At the B2GP-PLYP-D3(BJ)//ωB97X-D3(BJ) level, the gas-phase dissociation SnH3(SiMe3) → SnH2(SiMe3) + H (remark: not checked against measurements) shows a dissociation energy at 0 K of 3.03 eV. According to r2SCAN-D4//ωB97X-D3(BJ), the gas-phase dissociation ZnCl(dmae) → ZnCl + dmae (dmae: 2-dimethylaminoethoxo) (remark: not checked against measurements) has a dissociation energy at 0 K of 3.89 eV. At the B2GP-PLYP-D3(BJ)//ωB97X-D3(BJ) level, the gas-phase dissociation IrCp(CO)(py) → IrCp(CO) + pyridine (py: pyridine) (remark: not checked against measurements; a ground state's spin is unsure) shows a dissociation energy at 0 K of 2.13 eV. According to B2GP-PLYP-D3(BJ)//ωB97X-D3(BJ), cleavage of the HfCl(OH)–Cl bond in gas-phase HfCl2(OH) (remark: not checked against measurements; the spin-orbit correction may lower a closed shell slightly too much) has a dissociation energy at 0 K of 5.14 eV.